| Crystal | Symmetry | Case | Method | Remark | Shortest Ga-Sb bond (at the Ga core) [Å] | Longest Ga-Sb bond (at the Ga core) [Å] | Shortest Ga-Ga bond (at the Ga core) [Å] | Longest Ga-Ga bond (at the Ga core) [Å] |
|---|---|---|---|---|---|---|---|---|
| cubic GaSb | #216 | Shockley partial of 90° character, Burgers vector 1/6⟨112⟩, line along ⟨110⟩, glide plane (111), core structure: glide set, with the double-period reconstruction, dipole array with cores 21 Å apart | r²SCAN | not checked against measurements | 2.61 | 2.79 | 2.49 | 2.50 |